According to r²SCAN, ScTi2B6 in P6/mmm has an elastic modulus c11 of 630 GPa, an elastic modulus c12 of 51.1 GPa, an elastic modulus c13 of 86.0 GPa, an elastic modulus c33 of 441 GPa and an elastic modulus c44 of 241 GPa.

According to r²SCAN, CaNi4B4 in P42/n has a modulus of rigidity (G) of 80.4 GPa, a Young's modulus of 211 GPa, a Poisson ratio (ν) of 0.31, a calculated density of 5.65 g/cm³, a bulk modulus of elasticity of 185 GPa and a universal anisotropy index A^U of 0.29.